formula	space group	system	functional	result	lab value
monoclinic Na3ScGe2Se6	C2	-	r²SCAN+rVV10	volume 25 Å³/atom	-
perovskite potassium magnesium fluoride	-	-	r²SCAN+rVV10	energy of formation -3.6 eV/atom	-
monoclinic Au2TeCl6	C2/m	-	G0W0 with spin-orbit coupling	calculated band gap 3.2 eV	-
awaruite (FeNi3)	-	-	r²SCAN	shear modulus 105 GPa; Young's modulus 270 GPa	-
monoclinic LaBiO4	C2/c	-	r²SCAN	volume 15 Å³/atom	-
NaIrS2	R-3m	(10-14) surface	r²SCAN+rVV10	surface energy 0.9 J/m2	-
TcIr3	Pm-3m	-	r²SCAN	calculated band gap 0.0 eV	-
hexagonal NaZn4Ga	P-6m2	-	r²SCAN+rVV10	net moment 0.0 μB/atom	-
orthorhombic VWNiPt3	Pmmn	-	r²SCAN	energy of formation -0.4 eV/atom	-
tetragonal ordered Ga0.375Al0.625Sb (102)	P-4	-	r²SCAN+rVV10	surface energy 0.7 J/m2	-
BeB2N2	R-3m	-	r²SCAN+rVV10	energy of formation -0.7 eV/atom	-
tetragonal zirconia	P42/nmc	-	r²SCAN	electronic permittivity by r2SCAN 5.07	electronic permittivity 4.9 (tetragonal, average over directions)
cubic Cs4Li4CrMo3O16 (100)	P-43m	spin-unpolarized	r²SCAN+rVV10	surface energy 0.4 J/m2	-
Re2MnB6	Cmcm	-	r²SCAN	energy of formation -0.4 eV/atom	-
orthorhombic Cr3BO6 (010)	Pnma	-	r²SCAN	surface energy 1.8 J/m2	-
monoclinic Ba3O(TeO3)2	C2/c	-	r²SCAN	energy of formation -2.2 eV/atom	-